Simulation summary

Ba<sub>2</sub>AuO<sub>2</sub>Br (space group No. 166) / PBEsol (remark: doubtful) / hole mass (harmonic mean over directions) 3.942 m_e
BeCd<sub>2</sub>ZnTe<sub>4</sub> (space group No. 160), +2% biaxial strain parallel to (0001) / r2SCAN / energy relative to the unstrained cell 5.979 meV/atom / mean in-plane stress, positive in tension 1.536 GPa
GaAlB<sub>2</sub>P<sub>4</sub> (space group No. 6), -2.4% (100) biaxial strain, out-of-plane dimension fixed / r2SCAN / calculated smallest direct gap 0.687 eV
CsCuS (space group No. 194) / TASK / mean electron mass 0.44 electron masses